Computed values

| Crystal | Space group | System | Functional | Remark | Result | experiment |
|---|---|---|---|---|---|---|
| TaNbN | Cm | neutral Ta interstitial, 27-atom cell, from the pure elements | MS2 | doubtful: it includes the strain energy of another functional's geometry | formation energy E_f 8.68 eV | - |
| B2 MnZn | Pm-3m, no. 221 | V_Zn⁰, periodic cell with 32 atoms | GGA-PBE | - | mean density of states in a window of roughly ±0.4 eV centred on EF 0.601 states/eV per atom; total magnetization of the cell 0.000 μ_B; largest atomic spin magnetic moment 3.485 μ_B | - |
| hcp Ru | P63/mmc | neutral H interstitial, 36-atom cell, from the pure elements | GGA-PBE | - | formation energy E_f 0.29 eV | - |
| GaAl4PAs4 | R3m | (11-20) surface, 8.0 Å film | PBEsol+D3(BJ)-ATM | - | ionisation energy 5.34 eV | - |
| CdI2-type GeI2 | - | two-dimensional (2D) nanosheet, 4 monolayers | rSCAN | - | direction-averaged hole mass mh (harmonic mean) 3.006 m_0 | - |
| MoSSe | P63mc | sheet, 2 layers | PBE+D3(BJ) | doubtful | ionisation energy 4.46 eV | - |
| K2MnS2 | Ibam, no. 72 | - | r²SCAN+rVV10 | not the ground state | theoretical largest energy gap near the Fermi level 1.896 eV; theoretical ε(lowest unoccupied) − ε(highest occupied) 1.896 eV | - |
| HfZr2N3 | P-3m1, no. 164 | - | PET-OMat-S (machine-learned potential) | - | lowest zone-centre optic mode frequency (negative when imaginary) 111.3 cm⁻¹ | - |
| MgInAlO4(11-20) | R3m, no. 160 | 8.3 Å slab | GGA-PBE | - | surface formation energy 1.13 J/m^2 | - |
| NbW3S4Se4 | - | two-dimensional (2D) nanosheet | GGA-PBEsol | - | mean density of states in a window of roughly ±0.4 eV centred on EF 0.423 states/eV per atom | - |
| LiAg3(100) | I4/mmm, no. 139 | 4.0 Å slab | WC | doubtful: the k-mesh, or the interpolation on it, may be too coarse | mean density of states in a window of roughly ±0.2 eV centred on EF 0.197 states/eV per atom | - |
| rocksalt NbC(001) | - | 8.9 Å slab | GGA-PBEsol | - | surface formation energy 1.70 J/m^2 | NbC (Fm-3m): mean surface energy 2.35 J/m² |
| eta-TiNi3 | P63/mmc | (0001) surface, 14.6 Å film | r²SCAN+rVV10 | doubtful | mean density of states in a window of roughly ±0.2 eV centred on EF 0.374 states/eV per atom | - |
| In2Ga4P3Sb3 | Pmm2 | neutral Ga-on-Sb antisite (site 2 of 2), 24-atom cell, from the pure elements | GGA-PBE | doubtful: it includes the strain energy of another functional's geometry | formation energy E_f 0.63 eV | - |
| Ti2CN(100) | Pmmn, no. 59 | 9.0 Å slab | r²SCAN | - | theoretical E_gap 0.00 eV | - |
| Bi5SbSe6 | P3m1, no. 156 | Sn_Bi (site 3 of 5), 1-in-15 replacement | PBE+D3(BJ) | - | substitution energy E_sub -0.15 eV | - |
| CdZnTe2 | P3m1, no. 156 | V_Te⁰ (next to 3 Cd and 1 Zn), supercell size: 36 atoms, reference: pure elements | MACE-MPA-0 (machine-learned potential) | - | formation energy E_f 2.16 eV | - |
| YAl3N4 | Cm, no. 8 | - | GGA-PBE | - | cell volume per atom 12.5 Å³/atom | - |
| Zn2SSe(11-20) | P3m1, no. 156 | 7.9 Å slab | Stillinger-Weber (force field) | - | surface formation energy 1.04 J/m^2 | - |
| ZrTaIr2Si2 | Pmn2_1, no. 31 | Zr_Si⁰ (next to 4 Ir, 2 Ta and 3 Zr), supercell size: 24 atoms, reference: pure elements | GGA-PBE | doubtful: it includes the strain energy of another functional's geometry | formation energy E_f 4.40 eV | - |
| Na7Al3O8 | P-1 | neutral Al vacancy (site 1 of 3), 36-atom cell | PBEsol+D3 | - | total magnetization of the cell 3 μ_B; largest atomic spin magnetic moment 0.879 μ_B | - |
| NiCuAl2 | P4/mmm, no. 123 | - | GGA-PBEsol | - | cell volume per atom 12.3 Å³/atom | - |
| hcp Li | P63/mmc | - | PW91 | - | theoretical E_gap 0.00 eV | Li (phase not stated): band gap 0 eV (a metal, no gap) |
| NbWSi4 | Cmmm, no. 65 | V_Si⁰ (next to 3 Nb, 5 Si and 2 W), supercell size: 36 atoms, reference: pure elements | GGA-PBEsol | - | formation energy E_f 3.44 eV | - |
| ZnAl2 | P-3m1, no. 164 | In_Al (next to 12 Al), 1-in-16 replacement | LDA | doubtful: it includes the strain energy of another functional's geometry | substitution energy E_sub 0.76 eV | - |
| ScTaO4 | C2/c | neutral Sc vacancy, 24-atom cell, from the pure elements | GGA-PBE | - | formation energy E_f 13.58 eV | - |
| MgCd2S2Se | Cm | neutral Mg vacancy, under -2.4% of biaxial strain in the (11-20) plane (on the ordered crystal's own axes), 24-atom cell | GGA-PBEsol | doubtful: the moment doesn't fit the electron count, so bands are partly filled on this k-mesh | theoretical largest energy gap near the Fermi level 1.227 eV; theoretical ε(lowest unoccupied) − ε(highest occupied) 0.000 eV | - |
| Pt3Zn | - | (111) surface slab, ~9 Å thick, outermost Zn replaced by Ga | r²SCAN | - | mean density of states in a window of roughly ±0.2 eV centred on EF 0.783 states/eV per atom | - |
| HfSTe | - | Cl_Te in a sheet, 1-in-12 replacement | GGA-PBEsol | - | theoretical ε(lowest unoccupied) − ε(highest occupied) 0.000 eV | - |
| Pb3ZrTi2O9 | Pmm2 | neutral Ti vacancy, 30-atom cell, from the pure elements | AM05 | doubtful: it includes the strain energy of another functional's geometry | formation energy E_f 12.18 eV | - |
| ScSb | - | (001) surface slab, ~12 Å thick, outermost Sc replaced by Lu | GGA-PBEsol | - | WF 4.26 eV | - |
| Ca2AuN | Cmcm, no. 63 | - | rev-vdW-DF2 | doubtful: it includes the strain energy of another functional's geometry | ΔHf -0.92 eV/atom | - |